First-principles data

formula, system, theory, Bader charge of Ru (ground state) [e], "Bader charge of Ru (with the core hole, counting its charge) [e]"
"Ru(0001), with a quarter layer of O in hcp hollows (2×2)", "surface Ru atom (bonded to 9 Ru, and to Cl of the adsorbate; 1.2 Å below the adsorbate-free surface's top heavy atom) beside intact adsorbed AlCl3, coverage 0.99 per nm²", r2SCAN on r2SCAN+rVV10 geometries, 0.10, -0.19
bare RuAl(110), "surface Ru atom (bonded to H, 6 Al and 4 Ru, and to C of the adsorbate; 0.1 Å above the adsorbate-free surface's top heavy atom) beside intact adsorbed pyridine, coverage 1.00 per nm²", r2SCAN on r2SCAN+rVV10 geometries, -1.51, -1.40